DFT results

monoclinic SnCaSr2Te4 (P2/m)
functional: HSE06
calculated band gap: 2.3 eV

CaSnSe3 (R-3)
functional: HSE06
calculated band gap: 1.6 eV

MgCoMnF6 (P-31c)
functional: HSE06
calculated band gap: 4.9 eV

trigonal HfMnBr6 (P-31c)
functional: HSE06
calculated band gap: 3.9 eV